Computed values

rev-vdW-DF2 run on α-cristobalite SiO₂(101) slab bearing 4.9 single silanols (≡Si-OH) per square nanometer of surface, band of the O-H stretch of OH bonded to Si (one mode per cell) at the reacting site after the step O-HfI3* + H2S → O-HfI2(SH)* + HI (earlier: HfI4 binds at O-H and loses I as HI), in-plane cell area of 1.6 nm² (remark: such values missed their lab check in r2SCAN+rVV10; the product may have lower forms) finished: harm. freq. = 3663 cm⁻¹